gaseous C6H5F, name: fluorobenzene / binary-encounter-Bethe (BEB) theory on Hartree-Fock orbitals with an ωB97M-V threshold (remark: not checked against measurements) / electron energy at the peak of the ionisation cross section: 82 eV
beta-Si3N4 [P63/m], O interstitial defect paired with an O interstitial defect (O_{i}–O_{i}), charge -1, C1 symmetry, atom: the defect's O with the longer distance to its nearest Si, with 2 Si as neighbours / r2SCAN / Einstein frequency along the stiffest axis (all other atoms fixed): 885 1/cm / single-atom vibrational frequency along the axis of intermediate stiffness with all other atoms frozen: 569 1/cm / single-atom vibrational frequency in the softest direction with all other atoms frozen: 430 1/cm